Calculated properties

gas-phase abstraction Ir(ethylcyclopentadienyl)(CO)2 + OH → Ir(cyclo[C(CHCH3)CHCHCHCH])(CO)2 + H2O by ωB97M-V//ωB97X-D3(BJ) → Eckart tunnelling factor κ at 100 °C for the highest TS 1, Eckart tunnelling factor κ at 200 °C for the highest TS 1, Eckart tunnelling factor κ at 300 °C for the highest TS 1, Eckart tunnelling factor κ at 400 °C for the highest TS 1
amorphous SiO2 with 4.1 OH per nm², band of the C-C stretch of CH2 bonded to C and Si (mixed with the C-C stretch of CH3 bonded to C; one mode per cell) at the reacting site after the step O-H* + Si(nPr)Cl3 → O-Si(nPr)Cl2* + HCl, 1.5 nm² cell by rev-vdW-DF2 (remark: such values missed their lab check in r2SCAN+rVV10; one small patch, and a learned potential made the glass; the product may have lower forms) → harmonic wavenumber 885 1/cm
amorphous Ga-Zn-O with Ga:Zn = 1:5, O atom (bonded to 1 Ga and 3 Zn; 2.78 Å from the defect) (the lower in coupling of 2 such) at an O vacancy holding one H (charge -1; as H on metal; the missing O was bonded to 2 Ga and 1 Zn; nearest metals Ga at 1.6 Å, Zn at 2.0 Å, Ga at 2.9 Å, Zn at 3.0 Å and Zn at 3.3 Å) by LAK on r2SCAN geometries (remark: such values missed their lab check; a learned potential made the glass; metals trap two of the electrons, and in HSE06 such forms are almost never as stable as charge +1) → C_Q(¹⁷O) -3.34 MHz
a-InGaZnO (In:Ga:Zn = 2:1:3), O atom (bonded to 2 Ga and 2 Zn; 2.51 Å from the defect) at an O vacancy holding one H (charge -1; as H on metal; the missing O was bonded to 1 In, 1 Ga and 1 Zn; nearest metals Zn at 1.7 Å, Ga at 1.7 Å, In at 2.3 Å, In at 2.8 Å and Zn at 3.2 Å) by r2SCAN meta-GGA (remark: such values missed their lab check; a learned potential made the glass; it may ionize in a larger cell; metals trap two of the electrons, and in HSE06 such forms are almost never as stable as charge +1) → C_Q(¹⁷O) 1.36 MHz, EFG tensor asymmetry 0.80
amorphous In-Zn oxide (In:Zn = 1:3), random O atom, defect-free by r2SCAN with a full core hole (remark: such values missed their lab check; a learned potential made the glass) → mean E_onset at the O K edge (22 sites bonded to 1 In + 3 Zn, threshold 0.25 Mb, broadening 1 eV, calibrated to expt. ZnO peak) 531.92 eV, onset energy E_onset of the O K absorption edge at 0.25 Mb (average of the 9 sites with a first coordination shell of 4 Zn, 1 eV broadening, calibrated against the measured ZnO peak) 532.20 eV, mean O K-edge centroid energy for 56 sites (528–548 eV window, 1 eV broadening, calibrated against the experimental ZnO peak) 538.48 eV, lowest of 56 site-resolved oxygen K-edge absorption centroids (taken from 528 to 548 eV, spectra broadened by 1 eV and calibrated to the experimental ZnO peak) 537.93 eV, O K-edge absorption centroid (528–548 eV, 1 eV broadening, calibrated to the measured ZnO peak, maximum over 56 sites) 539.09 eV, 1σ of the O K-edge XANES centroid (N = 56 sites) 0.23 eV
lone S atom on free-standing monolayer h-BN with a four-atom defect hole consisting of one N site and its three neighbouring sites, at the point of landing by r2SCAN+rVV10 (remark: bonds of the sheet break open) → perpendicular distance to the sheet mid-plane 0.11 Å, Bader charge q on the S atom 1.38 e, μ_S (PAW sphere) 0.32 Bohr magnetons, minimum S(guest)–N(sheet) distance 1.62 Å, maximum displacement d_max of any atom in the sheet 0.52 Å, net magnetic moment 0.00 Bohr magnetons
ligand-exchange reaction SiF4 + Si(CH3)3[N(CH3)2] → SiF3N(CH3)2 + SiF(CH3)3 in the gas phase by PBE0-D3(BJ)//ωB97X-D3(BJ) (remark: not checked against measurements) → H(TS) − H(separated reactants) at 298 K on the singlet (S = 0) surface 60.9 kJ mol⁻¹
wurtzite GaN co-doped with Zn (16.7% of cation sites) and Ge (16.7% of cation sites), σ = 0, Ga32Zn8Ge8N48 SQS (one configuration), lowest path found for P reversal of 48 f.u., no constraint on the path by DFT (PBEsol) (remark: not checked against measurements) → switching barrier E_b 101.3 meV per formula unit
Mo(110) (clean surface), surface Mo atom (bonded to 10 Mo, and to C and Hf of the adsorbate; 0.1 Å above the adsorbate-free surface's top heavy atom) beside intact adsorbed Hf(MeCp)2Me(OMe), surface coverage 0.65 nm⁻² by r2SCAN on r2SCAN+rVV10 geometries (remark: partly dissociated, with a bond stretched by over 18%; at best metastable, as a reacted form is lower) → ground-state Bader charge of Mo 0.03 e, QTAIM charge of Mo in the presence of the core hole, including the hole's charge -0.43 e
anatase titanium dioxide [I41/amd], Co-for-Ti substitution by DD-RSH-CAM (remark: less sure for a partly filled d or f shell; a charge may not be stable; this method missed its lab check) → (-2/-3) triple acceptor level above the valence band 4.51 eV, (-2/-3) triple acceptor level below the conduction band 0.15 eV
gaseous Ca(allyl), name: (allyl)calcium by binary-encounter-Bethe (BEB) theory on G0W0 levels//ωB97X-D3(BJ) (remark: not checked against measurements) → Maxwell-averaged electron ionisation rate coefficient ⟨σv⟩ at T_e = 2 eV 3.9e-15 m³/s, Maxwell-averaged electron ionisation rate coefficient ⟨σv⟩ at T_e = 3 eV 1.4e-14 m³/s, Maxwell-averaged electron ionisation rate coefficient ⟨σv⟩ at T_e = 5 eV 4.7e-14 m³/s, Maxwell-averaged electron ionisation rate coefficient ⟨σv⟩ at T_e = 10 eV 1.5e-13 m³/s
bilayer of GaSe-type GaInS2 (S-In-Ga-S from the bottom) on GaSe sliding from AbbA BaaB to AbbA CbbC stacking, stacking order: bottom → top, anions: uppercase, in-plane lattices: strained to match by optB86b-vdW (remark: not checked against measurements) → lattice const. 3.749 Å, Δ(V_vac,top − V_vac,bottom) 7.1 mV, switchable out-of-plane polarization P_2D (half the absolute change in dipole per area) 0.032 pC/m
α-Al2O3 [R-3c], Zn on Al's site next to Zn on Al's site, in its lowest form at each charge by HSE06 hybrid DFT (remark: the supercell may bias an open shell's anisotropy; not checked against measurements) → hydrostatic strain-induced shift in formation energy for charge state q = 0 at ΔV/V = -1.5% 244 meV, hydrostatic strain-induced shift in formation energy for charge state q = 0 at ΔV/V = +1.5% -248 meV, ΔE_form (-2% biaxial strain, (001) plane, q = 0) 475 meV, ΔE_form (+2% biaxial strain, (001) plane, q = 0) -557 meV, formation enthalpy change of the defect in charge state 0 with uniaxial loading along [100] to -1% strain, preferred orientation 69 meV, formation enthalpy change of the defect in charge state 0 with uniaxial loading along [100] to +1% strain, preferred orientation -110 meV
the aqueous equilibrium [Au(C2H4NO2)(H2O)] ⇌ [Au(C2H4NO2)(OH)]⁻ + H⁺, ligand, in any protonation state: glycinate by ωB97M-V/C-PCM//B3LYP-D4 with no outer waters and a literature proton hydration energy (remark: the same calculation in ωB97M-V/SMD missed its lab check) → acid dissociation constant (pKa) at 25 °C 3.7
Au [Fm-3m], N migration by the interstitial mechanism, under 1 bar each of NH3 and H2, as if the solution stayed dilute and no compound formed by PBEsol + harmonic transition-state theory on rescaled r2SCAN geometries and vibrations (remark: the same calculation in r2SCAN missed its lab check on diffusivities) → log₁₀ of the permeability Φ (atoms m⁻¹ s⁻¹) at 100 °C -46.8, log₁₀ of the permeability Φ (atoms m⁻¹ s⁻¹) at 400 °C -15.2, log₁₀ of the permeability Φ (atoms m⁻¹ s⁻¹) at 800 °C -0.3
amorphous Ti72B18N10 (a-Ti72B18N10), formed by rapid cooling of the melt by r2SCAN on PBEsol geometries (remark: a learned potential made the glass) → density of states at the Fermi level 0.87 states/(eV atom)